Calculated properties

When BiRh2Zr2Sb in #160 is calculated with revPBE, the hole eff. mass (directional harmonic avg.) is 0.408 m₀.
We ran PBE on GaBP2 in #26 (remark: doubtful: the gap is so narrow that the bands may be inverted) and found that its hole eff. mass (directional harmonic avg.) is 0.320 m₀.
When AlAgKF5 in #47 is calculated with PBE (remark: doubtful), the hole eff. mass (directional harmonic avg.) is 5.046 m₀.
When Ca2SbCl in P3m1 is calculated with PBE (remark: doubtful), the hole eff. mass (directional harmonic avg.) is 0.789 m₀.